Calculated properties

HSE06 on r2SCAN geometries run on a-InGaZnO₄ model prepared by cooling at 270 K/ps, O atom (bonded to 1 In and 2 Ga; 3.02 Å from the defect) at interstitial H (charge +1; as a hydroxyl; nearest metals Zn at 2.6 Å, Ga at 2.7 Å, In at 2.7 Å, Zn at 2.7 Å and Zn at 2.8 Å) (remark: such values missed their lab check; a learned potential made the glass) finished: ¹⁷O NMR quadrupolar coupling parameter C_Q = 4.55 MHz